DFT results

compound	space group	system	theory	ionization potential [eV]
YScO3	R-3	(0001) surface, ending in Y over 3 O, from the bulk band edges	DFT-HSE06	4.61